r²SCAN+rVV10 gives a surface O atom (bonded to 2 Al, and to B of the adsorbate; 0.3 Å below the adsorbate-free surface's top heavy atom) beside intact adsorbed BCl3 on clean amorphous Al2O3 (adsorbed at a surface density of 0.90 × 10¹⁴ per cm²) (remark: one small patch, and a learned potential made the glass; at best metastable, as a reacted form is lower; a bond of the surface opens) a shortest O–Al bond length of 1.81 Å, a longest O–Al bond of 1.90 Å and an oxygen–boron bond distance to the adsorbate of 1.43 Å.